With rev-vdW-DF2, we obtain for tetragonal CaCu₂Si₂ in #139 a D(E) averaged from about 0.2 eV below to about 0.2 eV above EF of 0.305 states/eV per atom.

With DFT (PBE), we obtain for rhombohedral PtCoO₂ in #166 (+3% equibiaxial strain in (0001)) (remark: doubtful) a D(E) averaged from about 0.2 eV below to about 0.2 eV above EF of 0.141 states/eV per atom.

With DFT (PBEsol), we obtain for Hf2Au in I4/mmm a D(E) averaged from about 0.2 eV below to about 0.2 eV above EF of 0.360 states/eV per atom, a mean magnitude of the group velocity on the Fermi surface of 4.949 10⁵ m/s, a polarization-averaged intraband plasma energy of 3.745 eV, an unscreened plasma energy in the basal plane of 3.844 eV, a c-axis Drude plasma frequency of 3.541 eV and a directionally averaged resistivity–mean free path product of 19.83 10⁻¹⁶ Ω m².

With DFT (LDA), we obtain for rhombohedral ordered Sn₀.₂₅Si₀.₇₅ in #160 (using the GeSi₃ cell parameters) a D(E) averaged from about 0.2 eV below to about 0.2 eV above EF of 0.095 states/eV per atom.

With DFT (LDA), we obtain for hexagonal Cu₃Ni in #187 (using the Ru₃Ni cell parameters) a D(E) averaged from about 0.2 eV below to about 0.2 eV above EF of 0.631 states/eV per atom and a mean magnitude of the group velocity on the Fermi surface of 4.622 10⁵ m/s.

With DFT (PBE), we obtain for LiTiO2 in I41/amd a D(E) averaged from about 0.2 eV below to about 0.2 eV above EF of 0.325 states/eV per atom.

Calculations on cubic Be₅Co in #216 with DFT (LDA) yield a D(E) averaged from about 0.2 eV below to about 0.2 eV above EF of 0.437 states/eV per atom, a G_VRH of 146.8 GPa, a polycrystalline Young's modulus (Hill) of 339.2 GPa, a C11 of 346.9 GPa, a C12 of 72.90 GPa and a C44 of 153.6 GPa.

With DFT (r2SCAN), we obtain for tetragonal lanthanum digermanide in #139 a D(E) averaged from about 0.2 eV below to about 0.2 eV above EF of 0.401 states/eV per atom and a mean magnitude of the group velocity on the Fermi surface of 7.319 10⁵ m/s.

With DFT (r2SCAN), we obtain for NiAs-type PtSn a D(E) averaged from about 0.2 eV below to about 0.2 eV above EF of 0.346 states/eV per atom and a mean magnitude of the group velocity on the Fermi surface of 10.34 10⁵ m/s.

Calculations on cubic LiIrAl₂ in #225 (using the LiIrGa₂ cell parameters) with BLYP yield a D(E) averaged from about 0.2 eV below to about 0.2 eV above EF of 0.412 states/eV per atom and a mean magnitude of the group velocity on the Fermi surface of 7.600 10⁵ m/s.

Calculations on A15 Nb₃Ir with DFT (r2SCAN) yield a D(E) averaged from about 0.2 eV below to about 0.2 eV above EF of 0.557 states/eV per atom.

With PW91, we obtain for ZrC2 in P6/mmm a D(E) averaged from about 0.2 eV below to about 0.2 eV above EF of 0.319 states/eV per atom and a mean magnitude of the group velocity on the Fermi surface of 8.015 10⁵ m/s.

With DFT (LDA), we obtain for tetragonal HfTaCN in #123 (using the TiTaCN cell parameters) a D(E) averaged from about 0.2 eV below to about 0.2 eV above EF of 0.271 states/eV per atom and a mean magnitude of the group velocity on the Fermi surface of 9.960 10⁵ m/s.

With DFT (PBE), we obtain for rhombohedral yttrium hypocarbide in #166 (under biaxial strain of -3% in the (0001) plane, other dimensions fixed) a D(E) averaged from about 0.2 eV below to about 0.2 eV above EF of 0.844 states/eV per atom, a mean magnitude of the group velocity on the Fermi surface of 2.406 10⁵ m/s, a total energy per atom referenced to zero strain of 27.00 meV atom⁻¹ and an average in-plane normal stress (+ tensile, − compressive) of -6.388 GPa.

Calculations on LaRh2B2C in I4/mmm with DFT (PBEsol) yield a D(E) averaged from about 0.2 eV below to about 0.2 eV above EF of 0.378 states/eV per atom.

Calculations on β′-AuZn with DFT (r2SCAN) yield a D(E) averaged from about 0.2 eV below to about 0.2 eV above EF of 0.228 states/eV per atom, a mean magnitude of the group velocity on the Fermi surface of 15.26 10⁵ m/s, a polarization-averaged intraband plasma energy of 9.643 eV and a directionally averaged resistivity–mean free path product of 8.311 10⁻¹⁶ Ω m².

With revPBE, we obtain for tetragonal ZrAg in #129 (using the TiAg cell parameters) a D(E) averaged from about 0.2 eV below to about 0.2 eV above EF of 0.560 states/eV per atom and a mean magnitude of the group velocity on the Fermi surface of 4.199 10⁵ m/s.

With revPBE, we obtain for trigonal NbTiCN in #156 a D(E) averaged from about 0.2 eV below to about 0.2 eV above EF of 0.458 states/eV per atom and a mean magnitude of the group velocity on the Fermi surface of 3.191 10⁵ m/s.

Calculations on MgCu2Ge in Fm-3m (on the lattice of LiCu2Ge) with DFT (LDA) yield a D(E) averaged from about 0.2 eV below to about 0.2 eV above EF of 0.188 states/eV per atom and a mean magnitude of the group velocity on the Fermi surface of 7.813 10⁵ m/s.

Calculations on cubic Ti₃CdC in #221 with DFT (r2SCAN) yield a D(E) averaged from about 0.2 eV below to about 0.2 eV above EF of 0.679 states/eV per atom.

Calculations on antiperovskite Sc₃InC in #221 with DFT (PBEsol) yield a D(E) averaged from about 0.2 eV below to about 0.2 eV above EF of 0.152 states/eV per atom, a G_VRH of 87.79 GPa, a polycrystalline Young's modulus (Hill) of 206.2 GPa, a C11 of 230.7 GPa, a C12 of 42.91 GPa and a C44 of 83.92 GPa.

Calculations on cubic LuRu₂Sn in #225 with AM05 yield a D(E) averaged from about 0.2 eV below to about 0.2 eV above EF of 1.176 states/eV per atom and a mean magnitude of the group velocity on the Fermi surface of 2.670 10⁵ m/s.

Calculations on CaF2-type nickel disilicide (under uniaxial strain of -1.5% in the [001] direction) with vdW-DF yield a D(E) averaged from about 0.2 eV below to about 0.2 eV above EF of 0.312 states/eV per atom, a mean magnitude of the group velocity on the Fermi surface of 7.166 10⁵ m/s, a total energy per atom referenced to zero strain of 0.586 meV atom⁻¹ and an axial stress under uniaxial loading (tensile positive) of -0.881 GPa.

With RPBE+SOC, we obtain for cubic ordered In₀.₅Al₀.₅ in #227 a D(E) averaged from about 0.2 eV below to about 0.2 eV above EF of 0.474 states/eV per atom.